DFT results

Crystal & Symmetry & Functional & E$_{form}$ [eV per atom] \\
\hline
CrVF$_{7}$ & P2$_{1}$/c & r2SCAN+U+rVV10 & -3.00 \\